{"compound": "(001)-oriented ordered Ge0.5Si0.5O2 surface", "space_group": "No. 14", "system": "7.1 Å film", "method": "HSEsol", "IP [eV]": 8.54}
{"compound": "(11-20)-oriented ordered InP0.5Sb0.5 surface", "space_group": "No. 160", "system": "6.7 Å film", "method": "LDA", "IP [eV]": 4.92}
{"compound": "(10-10)-oriented aluminium nitride surface", "system": "10.8 Å film", "method": "PBE+D3(BJ)", "IP [eV]": 5.63, "measured": "AlN (P63mc): ionisation energy 9.5 eV (air-exposed epitaxial film, unchanged after sputter and anneal, synchrotron ARUPS)"}
{"compound": "(100)-oriented Cl1 P1 Rb4 surface", "space_group": "No. 31", "system": "8.0 Å film", "method": "PBE", "IP [eV]": 0.83}
{"compound": "(11-20)-oriented Al1 As4 B1 Ga2 surface", "space_group": "No. 156", "system": "3.8 Å film", "method": "PBE+D3(BJ)", "IP [eV]": 5.27}
{"compound": "(10-10)-oriented wurtzite zinc monoselenide surface", "space_group": "No. 186", "system": "10.3 Å film", "method": "PBEsol", "IP [eV]": 5.66, "measured": "ZnSe (F-43m): ionisation energy 6.82 eV (vacuum-cleaved surface)"}
{"compound": "(110)-oriented B1 lead monosulfide surface", "system": "12.5 Å film", "method": "PW91", "IP [eV]": 4.56, "measured": "PbS (Fm-3m): ionisation energy 5 eV (photoemission threshold)"}
{"compound": "HgMg4Te5", "space_group": "I-4", "system": "(100) surface, 10.2 Å film", "method": "RPBE", "IP [eV]": 5.49}
{"compound": "(10-10)-oriented wurtzite cadmium(II) selenide surface", "system": "3.7 Å film", "method": "rSCAN", "IP [eV]": 5.83, "measured": "CdSe (wurtzite, P63mc): ionisation energy 6.62 eV (photothreshold)"}
{"compound": "(110)-oriented zircon-type lutetium(III) phosphate surface", "space_group": "No. 141", "system": "4.8 Å film", "method": "PBEsol", "IP [eV]": 7.54}
{"compound": "(11-20)-oriented ordered In0.5Ga0.5As0.5Sb0.5 surface", "space_group": "No. 156", "system": "6.6 Å film", "method": "PBEsol", "IP [eV]": 4.99}
{"compound": "(10-10)-oriented wurtzite gallium monophosphide surface", "space_group": "No. 186", "system": "13.3 Å film", "method": "PBE+D3(BJ)", "IP [eV]": 5.17, "measured": "GaP (F-43m): ionisation energy 5.83 eV (photothreshold)"}